Simulation summary

With r2SCAN, we obtain for monoclinic TlBiP2S7 (space group P2_1/c) an electron mass (at 4° from the normal to the ab plane) of 1.0 m_e, an electron mass (along b) of 2.0 m_e and an electron mass (at 4° from a) of 4.2 m_e.
With r2SCAN, we obtain for SrPdAu (space group Imma) a states at the Fermi level of 0.24 per eV per atom.
Calculations on NaNb13O33 (space group C2/m) with r2SCAN yield a hole mass (along b) of 2.5 m_e.
Calculations on AgIn5S8 (space group F-43m) with r2SCAN yield a mean Bader basin volume (Ag) of 22.6 Å³, a mean Bader basin volume (In) of 16.2 Å³ and a mean Bader basin volume (S) of 27.3 Å³.
Calculations on C32H28Cl2CuN4O2 (space group P-1) with r²SCAN+rVV10 yield an electrons per atom (filled shells, C 2p) of 2.7, a band centre from the valence band top (filled shells, C 2p) of -5.24 eV, an electrons per atom (filled shells, O 2p) of 4.6, a band centre from the valence band top (filled shells, O 2p) of -4.26 eV, an electrons per atom (filled shells, Cl 3p) of 5.6 and a band centre from the valence band top (filled shells, Cl 3p) of -1.76 eV.
Calculations on cubic Fr2AgInF6 (space group Fm-3m) with HSE06 yield a calculated band gap of 4.11 eV.
Calculations on monoclinic AgZn2F6 (space group C2/m) with HSE06 yield a calculated band gap of 2.13 eV.
With r²SCAN+U, we obtain for orthorhombic K2FeO4 (space group Pnma) a nearest neighbours (Fe–O) of 1.63 Å and a nearest neighbours (K–O) of 2.70 Å.
Calculations on orthorhombic Ni5P2 (space group Ibam) with r2SCAN yield an interband ε2 (0.5 eV) of 50, an interband ε2 (0.75 eV) of 39, an interband ε2 (1 eV) of 41, an interband ε2 (1.25 eV) of 34, an interband ε2 (1.5 eV) of 27 and an interband ε2 (2 eV) of 19.
With HSE06, we obtain for Ba3YRu2O9 (space group P-3m1) a calculated band gap of 0.00 eV.
Calculations on Rb3K2InBr6 (space group C2/m) with r²SCAN+rVV10 yield an elastic constant (C11) of 39.6 GPa, an elastic constant (C12) of 5.3 GPa, an elastic constant (C13) of 6.8 GPa, an elastic constant (C22) of 27.1 GPa, an elastic constant (C23) of 19.3 GPa and an elastic constant (C33) of 26.2 GPa.
Calculations on Fe2CoAl8 (space group C2/m) with r2SCAN yield an elastic constant (C11) of 209 GPa, an elastic constant (C12) of 36.1 GPa, an elastic constant (C13) of 64.1 GPa, an elastic constant (C22) of 238 GPa, an elastic constant (C23) of 68.6 GPa and an elastic constant (C33) of 201 GPa.